Cr substituting for B (Cr_B) in BN (space group F-43m) (charge -2, spin 5/2, about Td symmetry, nucleus: N with 4 B at 1.55 to 1.59 Å, 3.0 Å from the atom with the most spin, mean of 12 alike) was studied in HSE06, where its principal ¹⁴N hyperfine value (smallest in size) equals 1.44 MHz, its principal ¹⁴N hyperfine value (middle in size) equals 1.44 MHz, its principal ¹⁴N hyperfine value (largest in size) equals 2.10 MHz and its core-polarization part of the isotropic ¹⁴N hyperfine coupling equals -0.03 MHz.